Relaxed structures from a DFT study of CuZn (Pm-3m); in shear on (110) along [1-11]

They can include metastable forms, forms that only their symmetry keeps from distorting, and reference structures, such as a clean host or a free molecule. Many lattices were held, and may come from another functional.

The crystal (CuZn), relaxed in r2SCAN with its shear strain held at 1.4% and its other strains free:
{"group": "P-1", "cell": {"a": 2.895, "b": 2.919, "c": 2.943, "alpha": 90.03, "beta": 90.0, "gamma": 90.03}, "sites": [["Cu", "1a", 0, 0, 0], ["Zn", "1h", 0.5, 0.5, 0.5]]}

The crystal (CuZn), relaxed in r2SCAN with its shear strain held at 3.5% and its other strains free:
{"group": "P-1", "cell": {"a": 2.869, "b": 2.903, "c": 2.987, "alpha": 89.88, "beta": 89.99, "gamma": 89.87}, "sites": [["Cu", "1a", 0, 0, 0], ["Zn", "1h", 0.5, 0.5, 0.5]]}

The crystal (CuZn), relaxed in r2SCAN with its shear strain held at 7% and its other strains free:
{"group": "P-1", "cell": {"a": 2.83, "b": 2.863, "c": 3.071, "alpha": 89.87, "beta": 89.98, "gamma": 89.83}, "sites": [["Cu", "1a", 0, 0, 0], ["Zn", "1h", 0.5, 0.5, 0.5]]}

The crystal (CuZn), relaxed in r2SCAN with its shear strain held at 4.37% and its other strains free:
{"group": "P-1", "cell": {"a": 2.859, "b": 2.893, "c": 3.007, "alpha": 89.86, "beta": 89.98, "gamma": 89.85}, "sites": [["Cu", "1a", 0, 0, 0], ["Zn", "1h", 0.5, 0.5, 0.5]]}

The crystal (CuZn), relaxed in r2SCAN with its shear strain held at 6.12% and its other strains free:
{"group": "P-1", "cell": {"a": 2.84, "b": 2.873, "c": 3.049, "alpha": 89.86, "beta": 89.98, "gamma": 89.83}, "sites": [["Cu", "1a", 0, 0, 0], ["Zn", "1h", 0.5, 0.5, 0.5]]}

The crystal (CuZn), relaxed in r2SCAN with its shear strain held at 5.68% and its other strains free:
{"group": "P-1", "cell": {"a": 2.844, "b": 2.878, "c": 3.038, "alpha": 89.85, "beta": 89.98, "gamma": 89.82}, "sites": [["Cu", "1a", 0, 0, 0], ["Zn", "1h", 0.5, 0.5, 0.5]]}

The crystal (CuZn), relaxed in r2SCAN with its shear strain held at 5.25% and its other strains free:
{"group": "P-1", "cell": {"a": 2.849, "b": 2.883, "c": 3.027, "alpha": 89.85, "beta": 89.98, "gamma": 89.82}, "sites": [["Cu", "1a", 0, 0, 0], ["Zn", "1h", 0.5, 0.5, 0.5]]}

The crystal (CuZn), relaxed in PBEsol with its shear strain held at 1.4% and its other strains free:
{"group": "P-1", "cell": {"a": 2.885, "b": 2.909, "c": 2.934, "alpha": 90.02, "beta": 90.0, "gamma": 90.02}, "sites": [["Cu", "1a", 0, 0, 0], ["Zn", "1h", 0.5, 0.5, 0.5]]}

The crystal (CuZn), relaxed in PBEsol with its shear strain held at 3.5% and its other strains free:
{"group": "P-1", "cell": {"a": 2.86, "b": 2.89, "c": 2.979, "alpha": 89.91, "beta": 89.99, "gamma": 89.9}, "sites": [["Cu", "1a", 0, 0, 0], ["Zn", "1h", 0.5, 0.5, 0.5]]}

The crystal (CuZn), relaxed in PBEsol with its shear strain held at 7% and its other strains free:
{"group": "P-1", "cell": {"a": 2.824, "b": 2.845, "c": 3.067, "alpha": 89.93, "beta": 89.98, "gamma": 89.9}, "sites": [["Cu", "1a", 0, 0, 0], ["Zn", "1h", 0.5, 0.5, 0.5]]}

The crystal (CuZn), relaxed in PBEsol with its shear strain held at 10.5% and its other strains free:
{"group": "P4/mmm", "cell": {"a": 2.793, "c": 3.159}, "sites": [["Cu", "1a", 0, 0, 0], ["Zn", "1d", 0.5, 0.5, 0.5]]}

The crystal (CuZn), relaxed in PBEsol with its shear strain held at 2.45% and its other strains free:
{"group": "P-1", "cell": {"a": 2.871, "b": 2.903, "c": 2.955, "alpha": 89.95, "beta": 90.0, "gamma": 89.95}, "sites": [["Cu", "1a", 0, 0, 0], ["Zn", "1h", 0.5, 0.5, 0.5]]}

The crystal (CuZn), relaxed in PBEsol with its shear strain held at 2.98% and its other strains free:
{"group": "P-1", "cell": {"a": 2.864, "b": 2.898, "c": 2.967, "alpha": 89.93, "beta": 89.99, "gamma": 89.92}, "sites": [["Cu", "1a", 0, 0, 0], ["Zn", "1h", 0.5, 0.5, 0.5]]}

The crystal (CuZn), relaxed in PBEsol with its shear strain held at 5.25% and its other strains free:
{"group": "P-1", "cell": {"a": 2.843, "b": 2.867, "c": 3.023, "alpha": 89.9, "beta": 89.99, "gamma": 89.88}, "sites": [["Cu", "1a", 0, 0, 0], ["Zn", "1h", 0.5, 0.5, 0.5]]}

The crystal (CuZn), relaxed in PBEsol with its shear strain held at 4.37% and its other strains free:
{"group": "P-1", "cell": {"a": 2.851, "b": 2.879, "c": 3.001, "alpha": 89.9, "beta": 89.99, "gamma": 89.89}, "sites": [["Cu", "1a", 0, 0, 0], ["Zn", "1h", 0.5, 0.5, 0.5]]}

The crystal (CuZn), relaxed in PBEsol with its shear strain held at 6.12% and its other strains free:
{"group": "P-1", "cell": {"a": 2.833, "b": 2.856, "c": 3.044, "alpha": 89.91, "beta": 89.98, "gamma": 89.88}, "sites": [["Cu", "1a", 0, 0, 0], ["Zn", "1h", 0.5, 0.5, 0.5]]}

The crystal (CuZn), relaxed in PBEsol with its shear strain held at 5.68% and its other strains free:
{"group": "P-1", "cell": {"a": 2.838, "b": 2.861, "c": 3.033, "alpha": 89.9, "beta": 89.99, "gamma": 89.88}, "sites": [["Cu", "1a", 0, 0, 0], ["Zn", "1h", 0.5, 0.5, 0.5]]}

The crystal (CuZn), relaxed in PBEsol with its shear strain held at 4.85% and its other strains free:
{"group": "P-1", "cell": {"a": 2.847, "b": 2.872, "c": 3.013, "alpha": 89.9, "beta": 89.99, "gamma": 89.88}, "sites": [["Cu", "1a", 0, 0, 0], ["Zn", "1h", 0.5, 0.5, 0.5]]}

The crystal (CuZn), relaxed in RPBE with its shear strain held at 1.4% and its other strains free:
{"group": "P-1", "cell": {"a": 2.977, "b": 3.002, "c": 3.027, "alpha": 89.97, "beta": 90.0, "gamma": 89.96}, "sites": [["Cu", "1a", 0, 0, 0], ["Zn", "1h", 0.5, 0.5, 0.5]]}

The crystal (CuZn), relaxed in RPBE with its shear strain held at 3.5% and its other strains free:
{"group": "P-1", "cell": {"a": 2.95, "b": 2.986, "c": 3.072, "alpha": 89.88, "beta": 90.0, "gamma": 89.87}, "sites": [["Cu", "1a", 0, 0, 0], ["Zn", "1h", 0.5, 0.5, 0.5]]}

The crystal (CuZn), relaxed in RPBE with its shear strain held at 7% and its other strains free:
{"group": "P-1", "cell": {"a": 2.916, "b": 2.932, "c": 3.166, "alpha": 89.92, "beta": 89.98, "gamma": 89.88}, "sites": [["Cu", "1a", 0, 0, 0], ["Zn", "1h", 0.5, 0.5, 0.5]]}

The crystal (CuZn), relaxed in RPBE with its shear strain held at 2.45% and its other strains free:
{"group": "P-1", "cell": {"a": 2.962, "b": 2.996, "c": 3.048, "alpha": 89.93, "beta": 90.0, "gamma": 89.92}, "sites": [["Cu", "1a", 0, 0, 0], ["Zn", "1h", 0.5, 0.5, 0.5]]}

The crystal (CuZn), relaxed in RPBE with its shear strain held at 2.98% and its other strains free:
{"group": "P-1", "cell": {"a": 2.955, "b": 2.993, "c": 3.059, "alpha": 89.91, "beta": 89.99, "gamma": 89.9}, "sites": [["Cu", "1a", 0, 0, 0], ["Zn", "1h", 0.5, 0.5, 0.5]]}

The crystal (CuZn), relaxed in RPBE with its shear strain held at 5.25% and its other strains free:
{"group": "P-1", "cell": {"a": 2.934, "b": 2.956, "c": 3.12, "alpha": 89.9, "beta": 89.99, "gamma": 89.87}, "sites": [["Cu", "1a", 0, 0, 0], ["Zn", "1h", 0.5, 0.5, 0.5]]}

The crystal (CuZn), relaxed in RPBE with its shear strain held at 4.81% and its other strains free:
{"group": "P-1", "cell": {"a": 2.938, "b": 2.964, "c": 3.108, "alpha": 89.89, "beta": 89.99, "gamma": 89.87}, "sites": [["Cu", "1a", 0, 0, 0], ["Zn", "1h", 0.5, 0.5, 0.5]]}

The crystal (CuZn), relaxed in RPBE with its shear strain held at 4.37% and its other strains free:
{"group": "P-1", "cell": {"a": 2.942, "b": 2.972, "c": 3.095, "alpha": 89.89, "beta": 89.98, "gamma": 89.87}, "sites": [["Cu", "1a", 0, 0, 0], ["Zn", "1h", 0.5, 0.5, 0.5]]}
